Computed values

Compound, Symmetry, System, Method, Remark, Result
single chlorine atom substituted into the ruthenium lattice 0.3 Å beneath the (10-11) face, -, Cl relaxes off the site, rev-vdW-DF2, -, Δz of Cl from the topmost clean-surface atoms (positive outward) 1.71 angstrom; off-site displacement of Cl 2.34 angstrom; shortest Cl–Ru distance 2.38 angstrom; Cl Bader charge -0.44 e; maximum atomic displacement d_max in the host 0.05 angstrom
the reactant complex of the gas-phase protolysis Al(CH3)3 + HCOOH → Al(HCOO)(CH3)2 + CH4, -, singlet, PW6B95-D3(BJ)//ωB97X-D3(BJ), not checked against measurements, H − H(separated reactants) at 298 K -77.8 kJ mol⁻¹
Mo at the Σ11 (113)[1-10] symmetric tilt grain boundary in fcc Rh, -, one solute atom per 0.84 nm², r2SCAN, not checked against measurements, "E_seg^FS (substitutional site in bulk Rh → as-cleaved surface site, negative = bound) 0.11 eV"
the reaction Al(CH3CH(CH2)CH3)* → Al* + CH3CH(CH2)CH3* on Al/Sc-terminated Al3Sc(111), -, -, optB88-vdW//rev-vdW-DF2, this method puts whole depositions too far uphill, reaction energy at infinite separation of the adsorbed species 0.32 eV
aqueous-phase C8H5O4⁻, -, "singlet, protonated at carboxyl O; ligand, in any protonation state: phthalate", ωB97M-V/SMD//B3LYP-D4 with no outer waters, -, E_HOMO -9.059 eV; lowest unoccupied molecular orbital (LUMO) energy (state may be diffuse) 0.568 eV; solvation energy from a continuum solvent model -297.0 kJ mol⁻¹; electric dipole moment with respect to the center of mass 11.40 D
monoclinic ZrO2, P2_1/c, "O(i)–O(i) pair, charge +1, spin 1/2, about C1 symmetry, nucleus: O with 1 O at 1.36 Å and 3 Zr at 2.22 to 2.83 Å, part of the defect and with the most spin", DD-PBE0 on HSE06 geometries, -, isotropic ¹⁷O HFCC -41.6 MHz; ¹⁷O dipolar hyperfine coupling T (A∥ = a_iso + 2T) -103 MHz; ∫(ρ↑ − ρ↓) dV over the atom's Voronoi cell 0.557 electrons
a free-standing (010) film of 6 cation layers cut from polar orthorhombic (Pca21) HfO2, -, "polar axis c, with 1 × (O replaced by 2 F) on each face per 26 Å² cell", r²SCAN+rVV10, not checked against measurements, "surface energy per unit area (mean of both faces, relative to the crystal and free HF and H2O at 0 K) 0.6 J/m²; E − E_ref (ref.: bulk monoclinic P21/c with isolated HF and H2O at 0 K) 218.3 meV per cation; parent bulk phase energy with the monoclinic (P21/c) bulk set to zero 44.8 meV per cation; formation energy of the F-substituted slab from the clean slab and HF with loss of H2O, per O replaced by 2 F (negative if favourable) -2.786 eV; abs(E_vac(top face) − E_vac(bottom face)) 0.01 eV; ionisation potential shift relative to the clean slab (measured from the bulk valence band maximum, averaged over the two faces) 1.24 eV"
amorphous InGaZnO4 (cooled at 270 K/ps), -, "In atom (bonded to 6 O; 3.64 Å from the defect) at an O vacancy holding one H (charge +1; as H on metal; the missing O was bonded to 1 In and 2 Zn; nearest metals Zn at 1.8 Å, In at 2.2 Å, Zn at 2.3 Å, In at 2.8 Å and Ga at 3.1 Å)", HSE06 on r²SCAN geometries, "such values missed their lab check, which had only other elements; a learned potential made the glass; includes a lasting rearrangement of the glass; the sign means little, as η is near 1", ¹¹⁵In NQCC (C_Q) -182 MHz
the reaction Ti(CH3)2Cp2* + H* → Ti(CH3)Cp2* + CH4* on Si-terminated C54-TiSi2(111), -, -, rev-vdW-DF2, -, "Ti-C bond length in the transition state (breaking bond) 2.47 angstrom; carbon-hydrogen distance in the activated complex (bond being formed) 1.59 angstrom; absolute value of the transition-state imaginary frequency, frozen slab 1016 cm^-1; Bader charge on the adsorbate in the transition state (net) -0.03 e; ZPE difference between transition state and initial state -0.02 eV"
A-La2O3, -, "F(O), charge 0, spin 1/2, on the O site with 6 La at a mean 2.73 Å, about C3v symmetry, nucleus: F with 6 La at 2.79 to 2.84 Å and 6 O at 3.08 to 3.11 Å, part of the defect, 5.04 Å from the atom with the most spin", r²SCAN on HSE06 geometries, this charge is never the stable one; the defect's images may have set the spin's place, ∫(ρ↑ − ρ↓) dV over the atom's Voronoi cell 0.018 electrons
reaction of CH3C(O)OOH with GeHF2(SiH3) in water to give CH3COOH and GeF2(OH)(SiH3), -, "undissociated molecules at 1 mol/L in pure water, no explicit solvent", DLPNO-CCSD(T)/CBS//B3LYP-D4 plus ωB97M-V/SMD solvation, checked against only a few measurements, free energy of reaction ΔG_r (T = 25 °C) -394.0 kJ mol⁻¹
"free-standing TiO2 in the rutile structure (P42/mnm, (001) slab, thickness = 10 cation layers)", -, bare, LDA on r²SCAN+rVV10 geometries, not checked against measurements, surface energy per unit area (mean of both faces) 1.6 J/m²; abs(E_vac(top face) − E_vac(bottom face)) 0.01 eV